1. ordered InSe₀.₅S₀.₅ (space group No. 8), uniaxial ε_[010] = +2%, ε_⊥ = 0: r2SCAN+D3(BJ) strain energy per atom 2.406 meV/atom, σ (uniaxial, tension positive) 1.550 GPa